DFT results

ordered W0.75Mo0.25O3 in P4, tetragonal, -1% (001) biaxial strain; r²SCAN+rVV10; CBM effective mass: 0.29 m_e
Ca2SnTiO6 in Pmm2, orthorhombic; DFT-r2SCAN; CBM effective mass: 1.09 m_e
HgBr in I4/mmm, +2.25% shear strain between [110] and [001]; r²SCAN+D3(BJ); CBM effective mass: 0.35 m_e
YNbO4 in P-4m2, tetragonal; PW91 (remark: doubtful); CBM effective mass: 0.63 m_e
ordered NaTa0.5Nb0.5O3 in R3, rhombohedral; DFT (LDA); CBM effective mass: 0.60 m_e
MgCd2Zn3O6 in P3m1, trigonal; PBE+D3(BJ) (remark: doubtful: the gap is so narrow that the bands may be inverted); CBM effective mass: 0.12 m_e
ordered Sn0.25Si0.5Ge0.25O2 in C2, monoclinic; DFT (LDA); CBM effective mass: 0.54 m_e
Li2SnF6 in P-31m, trigonal, +0.5% [11-20] uniaxial strain; DFT-r2SCAN; CBM effective mass: 0.79 m_e
YSc2GaN4 in Cm, monoclinic, under an applied pressure of 16 GPa; DFT-PBE; CBM effective mass: 0.28 m_e
HfTi3O8 in Pmmm; DFT-r2SCAN (remark: doubtful); CBM effective mass: 1.00 m_e
YAl2BN4 in Cm, monoclinic, under an applied pressure of 6 GPa; AM05; CBM effective mass: 0.88 m_e
ordered Mg0.5Zn0.5Se in P3m1, trigonal; PBEsol+U; CBM effective mass: 0.13 m_e
Li2Sr6SbAsO12 in R-3, rhombohedral; DFT-PBEsol; CBM effective mass: 0.43 m_e
ordered GaTe0.25Se0.75 in P3m1, trigonal; DFT-PBE; CBM effective mass: 0.09 m_e
defect chalcopyrite ZnAl2Se4, -3% [001] uniaxial strain, lateral dimensions fixed; DFT (LDA); CBM effective mass: 0.17 m_e
rutile TiO2 in P42/mnm, tetragonal, under +4.5% shear between [001] and [100]; rev-vdW-DF2 (remark: doubtful); CBM effective mass: 0.84 m_e; vs experiment: unstrained TiO2 (anatase, I41/amd): electron mass = 1 m_e (single crystal)
cubic GaN, +1% (110) biaxial strain; r²SCAN+D4; CBM effective mass: 0.17 m_e; vs experiment: unstrained GaN (zincblende, F-43m): electron mass = 0.15 m_e
Mg3H4O5 in P-3m1, +2.4% uniaxial strain along [1-100]; PBE+D3(BJ); CBM effective mass: 0.42 m_e
ordered Hf0.25Zr0.25Ti0.5O2 in C222, orthorhombic, +1% (100) biaxial strain; DFT-PBE (remark: doubtful); CBM effective mass: 0.83 m_e
PbSrHfTiO6 in F-43m, cubic; DFT-PBEsol (remark: doubtful); CBM effective mass: 0.67 m_e
ordered W0.5Mo0.5Se2 in P-6m2, hexagonal, +0.5% (0001) biaxial strain; PBE+D3(BJ); CBM effective mass: 0.51 m_e
Ge2SiN4 in Cc, monoclinic, -1.5% (001) biaxial strain; PBE+D3(BJ); CBM effective mass: 0.31 m_e
LaLuAl2O6 in R32, rhombohedral; AM05; CBM effective mass: 1.79 m_e
Pb4SSeTe2 in Pmm2; optB86b-vdW (remark: doubtful: the result may have an error that comes from the set-up or the analysis); CBM effective mass: 0.15 m_e
ordered Sn0.5Ge0.5S in P21/m, monoclinic; SCAN (remark: doubtful); CBM effective mass: 0.24 m_e
β-SiC, +2% [110] uniaxial strain; DFT-PBEsol; CBM effective mass: 0.30 m_e; vs experiment: unstrained SiC (zincblende, F-43m): electron mass = 0.31 m_e
NaBaZrBiO6 in F-43m, +1% biaxial strain in the (001) plane; GLLB-SC (remark: doubtful); CBM effective mass: 0.40 m_e
PbGe4Se3Te2 in R3m, rhombohedral; mBJ; CBM effective mass: 0.25 m_e
1T-HfSe2 in P-3m1, trigonal; DFT-r2SCAN; CBM effective mass: 0.49 m_e
Pb2SnTiO6 in P21/c, monoclinic, -1.5% (001) biaxial strain; DFT-PBEsol (remark: doubtful); CBM effective mass: 0.69 m_e
InSbSe3 in R3m, rhombohedral, -0.75% (0001) biaxial strain; PBEsol+D3 (remark: doubtful); CBM effective mass: 0.20 m_e
gamma-Si3N4 in Fd-3m, -0.8% biaxial strain in the (110) plane; r²SCAN+D3(BJ); CBM effective mass: 0.38 m_e; vs experiment: Si3N4 (amorphous): electron mass = 0.5 m_e (film, approximate value)